HSE06 ΔSCF on r²SCAN+rVV10 geometries run on silanol-terminated SiO₂ (α-cristobalite, (101) face) with 4.9 single ≡Si–OH sites per nm², C atom (bonded to H, 2 C and Sc; C-C 1.41 Å, C-Sc 2.49 Å; one of 10 alike) of intact adsorbed ScCp3, surface concentration Γ = 0.61 nm⁻² (remark: its lab check passed, but had no case like this; partly dissociated, with a bond stretched by over 18%) finished: C 1s BE (vs. E_vac of the adsorbate-free surface, one-point calibration to experiment) = 289.38 eV